First-principles data

Cd$_3$HgSe$_2$Te$_2$ [Pm], neutral Te vacancy defect (VTe) (next to 3 Cd and 1 Hg), 32-atom cell, from the pure elements
functional: r²SCAN
formation energy: 1.69 eV

Sb$_4$Te$_2$Se [C2/m], neutral Sb vacancy defect (VSb) (site 4 of 4), 42-atom cell, from the pure elements
functional: r2SCAN+D4
remark: doubtful: it includes the strain energy of another functional's geometry
formation energy: 1.39 eV

MgCdZn$_3$O$_5$ [Cm], neutral native Mg interstitial (Mg$_{\mathrm{i}}$), 30-atom cell, from the pure elements
functional: SevenNet-l3i5+D3(BJ) (machine-learned potential)
remark: doubtful
formation energy: 0.17 eV

Ti2Al5 [I4/mmm], neutral Al-on-Ti antisite, 35-atom cell, Ti-rich
functional: WC
remark: doubtful: it includes the strain energy of another functional's geometry
formation energy: -0.26 eV

Cu2Sb-type manganese aluminum germanide [P4/nmm], neutral Al on the Ge site (AlGe), 24-atom cell, from the pure elements
functional: GGA-PBEsol
formation energy: 0.23 eV

CaMg$_{14}$Zr [P4/mmm], neutral Zr on the Mg site (ZrMg) (site 4 of 5), 32-atom cell, from the pure elements
functional: r2SCAN+rVV10
remark: doubtful: it includes the strain energy of another functional's geometry
formation energy: 0.22 eV

Hf$_3$Ta$_2$NbC$_6$ [P-1], neutral O interstitial defect (O$_{\mathrm{i}}$), 24-atom cell, from the pure elements
functional: r2SCAN+D3(BJ)-ATM
remark: doubtful: it includes the strain energy of another functional's geometry
formation energy: 1.72 eV

ZrTa$_3$C$_4$ [R-3m], neutral Ta vacancy defect (VTa) (site 2 of 2), 32-atom cell, from the pure elements
functional: SCAN+rVV10
remark: doubtful: it includes the strain energy of another functional's geometry
formation energy: 4.28 eV

LuF3 [Pm-3m], neutral F vacancy, 32-atom cell, Lu-rich
functional: PET-OMat-S (machine-learned potential)
formation energy: 1.10 eV

Ga$_3$B$_5$N$_4$As$_4$ [Cm], neutral As on the B site (AsB) (site 1 of 5), 32-atom cell, from the pure elements
functional: AM05
remark: doubtful: it includes the strain energy of another functional's geometry
formation energy: 3.70 eV

cobalt sulphate [Pnma], neutral Co on the S site (CoS), 48-atom cell, from the pure elements
functional: r²SCAN
remark: not the ground state
formation energy: 4.27 eV

Sc5Ge2Te2 [Cmce], neutral Sc-on-Ge antisite, 36-atom cell, from the pure elements
functional: PET-OMat-S (machine-learned potential)
formation energy: 3.56 eV

MgPd2Ga [P4/mmm], neutral Ga-on-Pd antisite, 32-atom cell, from the pure elements
functional: GGA-PBEsol
formation energy: 1.24 eV

MgLa7 [Fm-3m], neutral Mg-on-La antisite (next to 12 La), 32-atom cell, Mg-rich
functional: SevenNet-0 (machine-learned potential)
formation energy: -0.22 eV

Sc$_5$As$_3$ [P6$_3$/mcm], neutral Sc vacancy defect (VSc) (8-fold site), 48-atom cell, Sc-rich
functional: DFT-LDA
remark: doubtful: it includes the strain energy of another functional's geometry
formation energy: 1.49 eV

FeIr$_4$Al$_3$ [P4/mmm], neutral Ir vacancy defect (VIr), 32-atom cell, from the pure elements
functional: OFR2
remark: doubtful: it includes the strain energy of another functional's geometry
formation energy: 1.04 eV

In$_4$Se$_3$S [R3m], neutral In vacancy defect (VIn) (site 4 of 4), 32-atom cell, from the pure elements
functional: DFT-LDA
remark: doubtful: it includes the strain energy of another functional's geometry
formation energy: 2.56 eV

Ca$_2$Zn$_7$Ga [P-4m2], neutral Zn vacancy defect (VZn) (site 1 of 5), 30-atom cell, from the pure elements
functional: GGA-PBEsol
formation energy: 0.84 eV

InGa$_4$AsSb$_4$ [Cm], neutral Cu interstitial defect (Cu$_{\mathrm{i}}$), 30-atom cell, from the pure elements
functional: N12
remark: doubtful: it includes the strain energy of another functional's geometry
formation energy: 1.03 eV

La$_{12}$AlSn$_3$ [P4/mmm], neutral Ne interstitial defect (Ne$_{\mathrm{i}}$), 32-atom cell, from the pure elements
functional: r2SCAN+SOC
remark: doubtful: it includes the strain energy of another functional's geometry
formation energy: 2.77 eV

Zr$_2$FeAl$_3$ [R-3m], neutral Zr on the Fe site (ZrFe), 24-atom cell, from the pure elements
functional: r²SCAN
formation energy: 0.97 eV

Mn$_5$B$_2$Ge [Fmmm], neutral Ge vacancy defect (VGe), 32-atom cell, from the pure elements
functional: r²SCAN
remark: doubtful: it includes the strain energy of another functional's geometry
formation energy: 1.71 eV

Tl$_2$PbZrS$_4$ [C2/c], neutral Tl on the Zr site (TlZr), 32-atom cell, from the pure elements
functional: HSE
remark: doubtful: it includes the strain energy of another functional's geometry
formation energy: 6.20 eV

Hf$_3$Zr$_3$TaN$_8$ [R-3m], neutral Hf vacancy defect (VHf), 30-atom cell, from the pure elements
functional: HSE
remark: doubtful: it includes the strain energy of another functional's geometry
formation energy: 3.90 eV

Y$_3$PtAuAgIn$_3$ [P3], neutral native Y interstitial (Y$_{\mathrm{i}}$), 27-atom cell, from the pure elements
functional: DFT-LDA
remark: doubtful: it includes the strain energy of another functional's geometry
formation energy: 2.36 eV

Nb$_2$Ni$_3$Si [R-3m], neutral Ni on the Nb site (NiNb), 24-atom cell, from the pure elements
functional: SCAN
remark: doubtful: it includes the strain energy of another functional's geometry
formation energy: 0.29 eV

Ti$_5$Pt$_5$Ge$_2$Si$_3$ [Imm2], neutral Ge on the Si site (GeSi) (site 2 of 2), 30-atom cell, from the pure elements
functional: MACE-MPA-0 (machine-learned potential)
formation energy: 0.27 eV

Ca$_3$AsClBr$_2$ [P4/mmm], neutral As on the Cl site (AsCl), 28-atom cell, from the pure elements
functional: MACE-MPA-0 (machine-learned potential)
formation energy: 3.87 eV

Ba$_2$In$_5$Al$_3$ [P-4m2], neutral Al vacancy defect (VAl) (5-fold site), 30-atom cell, from the pure elements
functional: DFT-LDA
remark: doubtful: it includes the strain energy of another functional's geometry
formation energy: 0.97 eV

CsCd4P3 [P4/mmm], neutral H interstitial, 32-atom cell, from the pure elements
functional: AM05
remark: doubtful: it includes the strain energy of another functional's geometry
formation energy: 0.48 eV

zinc diarsenide [I4$_1$22], neutral As on the Zn site (AsZn), 24-atom cell, Zn-rich
functional: HSE
remark: doubtful: it includes the strain energy of another functional's geometry
formation energy: 2.89 eV

HfOsP [P31m], neutral Os vacancy defect (VOs), 27-atom cell, from the pure elements
functional: MS-B86bl
remark: doubtful: it includes the strain energy of another functional's geometry
formation energy: 0.83 eV